DFT (r2SCAN) predicts that RbPbF3 (#161) has a calculated density of 5.66 g/cm3, an E_compound − E_competing phases of 15 meV atom⁻¹ and a cohesion energy of 3.93 eV per atom. r2SCAN+rVV10 gives CsC6 (#194) a calculated density of 3.61 g/cm3, an E_compound − E_competing phases of -8 meV atom⁻¹, a cohesion energy of 6.81 eV per atom and a density of states at the Fermi level of 0.22 per eV per atom. r2SCAN+rVV10 gives YScAu2 (#225) a calculated density of 10.43 g/cm3, an E_compound − E_competing phases of 44 meV atom⁻¹, a cohesion energy of 4.89 eV per atom and a density of states at the Fermi level of 0.53 per eV per atom. DFT (r2SCAN) gives ZrIrSn (#189) a calculated density of 11.55 g/cm3, an E_compound − E_competing phases of 18 meV atom⁻¹, a cohesion energy of 6.17 eV per atom and a density of states at the Fermi level of 0.15 per eV per atom. DFT (r2SCAN) gives AcAlSi (Imma) a calculated density of 6.14 g/cm3, a cohesion energy of 4.52 eV per atom and a density of states at the Fermi level of 0.224 per eV per atom. DFT (r2SCAN) predicts that Na13C6H6Cl13 (#66) has a calculated density of 2.16 g/cm3, an E_compound − E_competing phases of 36 meV atom⁻¹ and a cohesion energy of 3.83 eV per atom. DFT (r2SCAN) predicts that ZrTi2Ga (#63) has a calculated density of 5.80 g/cm3, an E_compound − E_competing phases of 29 meV atom⁻¹, a cohesion energy of 4.85 eV per atom and a density of states at the Fermi level of 1.08 per eV per atom. DFT (r2SCAN) predicts that Hf2IrGa8 (P4/mmm) has a calculated density of 9.91 g/cm3, an E_compound − E_competing phases of 28 meV atom⁻¹, a cohesion energy of 4.28 eV per atom and a density of states at the Fermi level of 0.35 per eV per atom. vdW-DF-cx gives HoSe3 (#63) a calculated density of 7.43 g/cm3, an E_compound − E_competing phases of -12 meV atom⁻¹ and a density of states at the Fermi level of 0.19 per eV per atom. DFT (r2SCAN) predicts that RhIr2SnB (P4/mbm) has a calculated density of 14.36 g/cm3, a cohesion energy of 6.02 eV per atom and a density of states at the Fermi level of 0.356 per eV per atom. DFT (r2SCAN) predicts that KNbO2 (#194) has a calculated density of 5.39 g/cm3, an E_compound − E_competing phases of 20 meV atom⁻¹ and a cohesion energy of 5.57 eV per atom. DFT (r2SCAN) gives Ca3YNi6 (#38) a calculated density of 4.92 g/cm3, an E_compound − E_competing phases of 74 meV atom⁻¹, a cohesion energy of 3.96 eV per atom and a density of states at the Fermi level of 0.27 per eV per atom.